Simulation summary

- wurtzite GaN co-doped with Ca (4.17% of cation sites) and Hf (4.17% of cation sites), stress-free, one quasi-random Ga44Ca2Hf2N48 cell: PBEsol (remark: not checked against measurements) thickness-extensional coupling factor squared, k_t² 2.6 %
- InGaZnO4 in the amorphous state, O atom (bonded to 1 In, 1 Ga and 1 Zn; 3.71 Å from the defect) at an O vacancy (charge 0; the missing O was bonded to 1 In, 1 Ga and 1 Zn; nearest metals Zn at 1.7 Å, Ga at 1.7 Å, In at 2.5 Å, Ga at 2.6 Å and In at 2.9 Å): r2SCAN (remark: such values missed their lab check; a learned potential made the glass; includes a lasting rearrangement of the glass) ¹⁷O QCC (C_Q) 5.37 MHz, electric-field-gradient (EFG) asymmetry η 0.46
- monoclinic HfO2 [P21/c], interstitial Ta, charge +1, atom: Ta with 7 O at 2.08 to 2.40 Å and 3 Hf at 2.57 to 2.83 Å, part of the defect: HSE06 ΔSCF on r2SCAN geometries (remark: such values missed their lab check, which had only other elements; the frozen core may make Ta's shifts 10 to 20% too large) Ta 4f core-level shift with respect to Ta_Hf in the +1 charge state -4.82 eV
- gas-phase dissociative ionization e⁻ + GaH2(NMe2) → GaH(NMe2) + H⁺ + 2 e⁻: PBE0-D3(BJ)//ωB97X-D3(BJ) (remark: not checked against measurements) thermochemical reaction threshold ΔE(0 K) 16.98 eV
- gas-phase dissociation OF2⁻ (much stretched) → OF⁻ + F: ωB97M-V//ωB97X-D3(BJ) (remark: not checked against measurements) ΔE_diss(0 K) 1.93 eV
- Cu2O(100) with 5.6×10¹⁴ cm⁻² bridging OH (copper native oxide model), tricarbonyl(cycloheptatriene)molybdenum adsorbed, 1.43 nm² cell: r2SCAN+rVV10 shortest distance from the molecule's O to the surface's H 2.00 angstrom, net charge of the adsorbed molecule by Bader charge analysis -0.02 e
- HfZrO4 [No. 7], Pt substitutional on Hf, net spin 0 μB at charge -2 and 1 μB at charge -3, in a metastable form at charge -3: r2SCAN (remark: one charge is never the lowest (negative U); such barriers missed their lab check, and real ones can be far lower) classical thermal barrier for electron capture from the 1D configuration-coordinate model, starting charge state -2 0.10 eV
- adsorbed layer of C6H6 on Si-terminated C54-TiSi2(111), 1.36 nm² cell: optB88-vdW//rev-vdW-DF2 (remark: not checked against measurements; the surface itself rearranges; a forced packing, past saturation) adsorption energy per adsorbate averaged over the adlayer, 4.4 per square nanometre, negative if bound 1.07 eV
- Ti5Si3 [No. 193], Al_{i} migration: r2SCAN (remark: not checked against measurements) diffusion barrier along [001] 2.20 eV, upper-bound activation energy for migration in three dimensions 4.13 eV, highest saddle-point energy along the Al diffusion path relative to bulk Al 3.16 eV, energy cost of the true interstitial over the most stable form, where it replaces a host atom on its site 0.56 eV, direct interstitial hopping barrier (no intermediate substitutional configuration) 1.64 eV
- Si0.5Ge0.5(100)-(2×1), with one H on each dimer atom, reaction Si-H* + SiH2Cl2 → Si-SiH2Cl* + HCl (ligand exchange on a hydrogen-ended surface), 1.22 nm² cell: r2SCAN+rVV10 (remark: one random arrangement of the alloy) ZPE correction to the activation barrier, relative to the adsorbed state -0.08 eV, ZPE correction to the transition state energy, referenced to the separated reactants -0.06 eV, zero-point energy correction to the adsorption energy before reaction 0.02 eV, ΔE_ZPE of the overall reaction, from separated reactants to separated products -0.06 eV
- Cu3Al [No. 59], Cu-site vacancy, site of multiplicity 4 and symmetry m.., with the a axis shorter than b: RPBE + dilute-defect thermodynamics with r2SCAN vibrations (remark: the same calculation in r2SCAN missed its lab check on diffusion in compounds) log10 of the equilibrium defect site fraction (per lattice site) at 400 °C, on-stoichiometry -6.8, lg c_d at thermal equilibrium, 400 °C, +0.2 at.% Al off stoichiometry, c_d per lattice site -6.8, lg c_d at thermal equilibrium, 400 °C, +0.2 at.% Cu off stoichiometry, c_d per lattice site -6.9
- amorphous indium gallium oxide with an atomic In:Ga ratio of 3:1, Ga atom (bonded to 4 O; to 5 O without the defect; 2.22 Å from the defect) at an O vacancy (charge 0; the missing O was bonded to 2 In and 2 Ga; nearest metals Ga at 1.8 Å, In at 1.9 Å, Ga at 2.2 Å, In at 2.7 Å and Ga at 3.3 Å): HSE06 on r2SCAN geometries (remark: such values missed their lab check; a learned potential made the glass; it may ionize in a larger cell) ⁷¹Ga quadrupolar coupling constant C_Q 34.7 MHz
- single Al-for-Co substitution 0.9 Å under the mixed Co–Si termination of CoSi(100), Al relaxes off the site: rev-vdW-DF2 height of Al relative to the top atomic plane of the clean surface 0.55 angstrom, off-center displacement of Al 1.41 angstrom, nearest-neighbor Al–Si distance 2.43 angstrom, nearest-neighbor Al–Co distance 2.50 angstrom, net charge on aluminum (Bader partitioning) 1.48 e, largest host-lattice atomic displacement u_max 0.27 angstrom
- clean α-Fe2O3(01-12) surface, reaction Fe* + TiCl4(g) → [1 Ti in Fe's place, with 1 Cl adsorbed]* + FeCl3(g) at a top Fe atom (originally bonded to 5 O), 1.35 nm² cell: RPBE//r2SCAN+rVV10 (remark: not checked against measurements) ΔE of the conversion reaction -0.44 eV
- alpha-GaN, complex of a B substitutional on Ga and the H interstitial, charge +1, atom: N with 1 B at 1.52 Å and 3 Ga at 2.03 to 2.05 Å, 1.5 Å from the defect: PBEsol ΔSCF on r2SCAN geometries (remark: such values missed their lab check) binding-energy shift of the N 1s photoemission peak from its position in the defect-free material 0.93 eV
- zinc blende AlAs, H substitutional on As, neutral, H relaxed off the site, like an interstitial beside a vacancy, 1e20 defects/cm³: PBEsol (partly with r2SCAN force constants) + T-matrix and Boltzmann transport (remark: the same calculation in r2SCAN missed its lab check) mode-averaged phonon scattering rate at 0.5 THz due solely to defect-induced mass disorder 0.018 ns⁻¹, mode-averaged phonon scattering rate at 1 THz due solely to defect-induced mass disorder 0.30 ns⁻¹, mode-averaged phonon scattering rate at 1.5 THz due solely to defect-induced mass disorder 1.5 ns⁻¹, mode-averaged phonon scattering rate at 2 THz due solely to defect-induced mass disorder 5.6 ns⁻¹, mode-averaged phonon scattering rate at 3 THz due solely to defect-induced mass disorder 41 ns⁻¹, mode-averaged phonon scattering rate at 4 THz due solely to defect-induced mass disorder 88 ns⁻¹
- RuAl [Pm-3m], free-standing 1.81 nm thick (111) film, 21 atomic layers, both faces Al-terminated: PBEsol on rescaled r2SCAN geometries density of states at the Fermi level 0.826 states/(eV atom)
- amorphous indium zinc oxide with an atomic In:Zn ratio of 1:3, O atom (bonded to 1 In and 3 Zn; 3.93 Å from the defect) at an O vacancy (charge +2; the missing O was bonded to 1 In and 3 Zn; nearest metals In at 2.1 Å, Zn at 2.3 Å, Zn at 2.7 Å, Zn at 3.1 Å and Zn at 3.2 Å): r2SCAN (remark: not checked against measurements; a learned potential made the glass; without the cell's charged background, about 0.2 eV higher per unit of positive charge; with the core hole its sign may differ) initial-state chemical shift of the O 1s binding energy from its mean in the defect-free film 0.27 eV, O 1s BE shift (initial state only, same atom, defective minus pristine) 0.12 eV
- gaseous WF2Cl4⁺, doublet, cation of: tetrachlorodifluorotungsten: ωB97X-D3(BJ) centre-to-ligand W–F distance 1.819 angstrom, smallest tungsten–chlorine internuclear separation (central atom to ligand) 2.184 angstrom, longest center-to-ligand W–Cl distance 2.394 angstrom, minimum Cl-W-Cl angle 64 degrees, largest angle subtended at W by two Cl atoms 158 degrees, minimum bond angle θ(Cl–W–F) 87 degrees
- 4H-SiC, Ti interstitial, net spin 1 μB at charge +3 and 2 μB at charge +2: r2SCAN (remark: the carrier changes its orbital on the way; such barriers missed their lab check, and real ones can be far lower) nonradiative electron capture barrier in the Marcus approximation, charge state +3 before capture 2.41 eV, Marcus barrier for hole capture in charge state +2 0.00 eV
- gas-phase dissociative ionization e⁻ + InMe2(CH2Ph) → InMe(CH2Ph)⁺ + CH3 + 2 e⁻: ωB97M-V//ωB97X-D3(BJ) (remark: not checked against measurements) thermochemical reaction threshold ΔE(0 K) 8.46 eV
- CH* decomposition to C* and H* over iodine-covered Rh(111) (6.0 I adatoms per nm²), 1.01 nm² cell: optB88-vdW//rev-vdW-DF2 (remark: not checked against measurements) reaction energy at infinite separation of the adsorbed species 0.76 eV
- Si [No. 227], Sn substituting for Si at an intrinsic stacking fault (ISF) on (111), charge 0: r2SCAN (VASP) Bader charge of Sn at the site nearest the fault plane 0.1 e, minimum Sn–Si separation for the site nearest the fault plane 2.536 angstrom, distance of the Sn atom from its nominal position when occupying the site nearest the fault plane 0.01 angstrom, Q_Bader(Sn), far from the fault 0.1 e, smallest tin–silicon separation well away from the fault 2.530 angstrom, Sn off-site displacement (far from the fault plane) 0.00 angstrom
- O segregant at the N-terminated Mo(110)/TiN(111) coincidence interface, most stable interstitial site, one solute atom per 0.98 nm², matched at 14:13 surface cells, rotated by 0.8°, TiN strained by 0.2% and -2.7%: r2SCAN (remark: not checked against measurements; an idealized interface, with no sites tried inside the TiN) segregation energy with respect to the interstitial solute in bulk Mo (negative if bound) -2.16 eV
- clean Mo(110) surface, reaction HfCl4 → HfCl3* + Cl* at a full inhibitor layer of butanethiol (bound by BuSH → C4H9S* + ½ H2; 5.9 per nm²), 1.54 nm² cell, gas at 10 Pa: transition-state theory on rev-vdW-DF2//r2SCAN+rVV10 (remark: not checked against measurements; from a constrained structure, not a true saddle; the inhibitors move aside, over an unknown barrier; the top may be a constrained point on the way into the layer; with estimated vibrations) log k (base 10, k in s⁻¹) for the surface reaction from the adsorbed state at 250 °C -21.0
- Ru(0001) whose terrace holds 1.0 F atoms per nm², etch step *RuO2 + *F → RuO2F(g) (the Ru is an adatom, and takes F from the terrace), 1.01 nm² cell: r2SCAN+rVV10 (remark: a structure isn't fully relaxed) Ru-F separation at the saddle point (bond formed in the reaction) 2.00 angstrom, Ru–F separation at the saddle point (shortest of 3 bonds broken in the reaction) 3.33 angstrom, Ru–F separation at the saddle point (longest of 3 bonds broken in the reaction) 5.48 angstrom, lower bound on the imaginary frequency of the first-order saddle point 163 cm^-1
- cyclo[C(CH3)CH2CH2CH2CH] adsorbed on Sc/Si-terminated ScSi(010) (axes c < a < b): rev-vdW-DF2 (remark: the program warned about an electronic state) shortest C–Sc bond length between adsorbate and surface 2.66 angstrom, longest C-C bond length in the adsorbate 1.54 angstrom
- F adatom on the Si-terminated (10-12) surface of TaSi2: optB88-vdW//rev-vdW-DF2 (remark: the same calculation in rev-vdW-DF2 missed its lab check on binding energies) harmonic ΔG_ads at 200 °C, 10 Pa -4.07 eV, harmonic ΔG_ads at 300 °C, 10 Pa -3.87 eV, harmonic ΔG_ads at 400 °C, 10 Pa -3.66 eV
- H3PO4-promoted aqueous hydrolysis of the Si–H bond in a SiH(SiH3)2-H cluster representing silicon, 3 further explicit waters, etchant at 1 mol/L, direct path with no adduct: DLPNO-CCSD(T)/CBS//B3LYP-D4 plus ωB97M-V/SMD solvation (remark: this method missed its lab check) maximum Gibbs energy rise from the reactants or any minimum to a later transition state at 25 °C 151.4 kJ/mol, log10 k (Eyring, per bond, k in s⁻¹, 25 °C, 1 M etchant) -13.7
- CuAl [No. 12], fluorine displaced off-center from the aluminum lattice site, the 4i Al site whose nearest neighbor is Cu at 2.50 Å, cell with β = 125°: PBEsol + defect scattering theory (remark: not checked against measurements) Δρ_0,avg/c in the dilute limit 13.7 μΩ cm per at.%
- the reaction HCl* + O* → OH* + Cl* on Mo/Si-terminated tetragonal MoSi2(110): RPBE//rev-vdW-DF2 (remark: the saddle has no imaginary mode on a rigid slab) ΔE‡ from the separately adsorbed reactants 0.26 eV
- the gas-phase insertion RhCl3 + SiH2 → Rh(SiH2Cl)Cl2: transition-state theory with Eckart tunneling on ωB97M-V//ωB97X-D3(BJ) (remark: this method missed its lab check on rates; in ωB97M-V at 300 °C it's limited by collisions, so only an upper bound; a ground state's spin is unsure; needs a change of spin, so may be far slower; overstated, as the saddle lies below the reactants; may be far slower at low pressure) log10 k (k in cm³ molecule⁻¹ s⁻¹, 100 °C, singlet path, high-pressure limit) -9.4, log10 k (k in cm³ molecule⁻¹ s⁻¹, 200 °C, singlet path, high-pressure limit) -9.3, log10 k (k in cm³ molecule⁻¹ s⁻¹, 300 °C, singlet path, high-pressure limit) -9.3, log10 k (k in cm³ molecule⁻¹ s⁻¹, 400 °C, singlet path, high-pressure limit) -9.2